DFT results

compound	system	method	result
bare Mo(110) slab	O atom (bonded to C, and to Mo of the surface) of intact adsorbed RuCpEt(CO)2, coverage 0.89 per nm²	r2SCAN on r2SCAN+rVV10 geometries	O Bader charge (ground state) -1.19 e; Bader charge of O with the core hole (hole charge included) -0.78 e; extra electrons in the adsorbate's Bader volumes with the core hole relative to the ground state (overestimate of charge transfer) 0.86
gaseous Ni(C2Me2)(CO)3	name: (2-butyne)tricarbonylnickel	ωB97M-V//ωB97X-D3(BJ)	ΔE for cation relaxation from the neutral equilibrium structure -0.51 eV